DFT results

* Mn2Ge3 (space group P-3m1): DFT (r2SCAN) mass density 6.55 g cm⁻³, energy of cohesion 3.57 eV per atom, electronic DOS g(E_F) 0.491 per eV per atom